r2SCAN+rVV10 run on YIrBi [F-43m] finished: lightness (L*) = 67, CIELAB red-green coordinate a* = 8, CIE b* = -9, CIELAB chroma C* = 12